1. polar orthorhombic (Pca21) Hf<sub>0.5</sub>Zr<sub>0.5</sub>O<sub>2</sub> with Y on 12.5% of the cation sites and compensating vacancies on 3.12% of the O sites, zero stress, one Hf<sub>14</sub>Zr<sub>14</sub>Y<sub>4</sub>O<sub>62</sub> special quasirandom structure (SQS): r2SCAN+rVV10 mean net Bader charge of Y 2.25 e, mean net Bader charge of Hf 2.72 e, mean net Bader charge of Zr 2.68 e, mean net Bader charge of O -1.37 e
2. Si–H bond cleavage in SiH(SiH<sub>3</sub>)<sub>2</sub>-H (Si cluster model) by H2O in aqueous solution, +2 explicit H2O, pure H2O, direct, no adduct: LC-ωPBE-D3(BJ)/SMD//B3LYP-D4 (remark: this method missed its lab check; the change with temperature is unreliable) log10 k (Eyring, per bond, k in s⁻¹, 80 °C, pure water) -10.6, log10 k (Eyring, per bond, k in s⁻¹, 160 °C, pure water) -7.9
3. m-phase ZrO<sub>2</sub> (P21/c), uncompensated V_O site fraction 3.12%, Zr<sub>32</sub>O<sub>62</sub> periodic cell, no epitaxial constraint, relaxed lattice: r2SCAN+rVV10 (remark: not checked against measurements) arithmetic mean of the Voigt and Reuss bulk moduli 160 GPa, polycrystalline shear modulus in the Hill approximation 90 GPa
4. the gas-phase dissociative ionization e⁻ + AuMe(PF3) → AuMe⁺ + PF3 + 2 e⁻: ωB97M-V//ωB97X-D3(BJ) (remark: not checked against measurements) thermochemical onset at 0 K 10.63 eV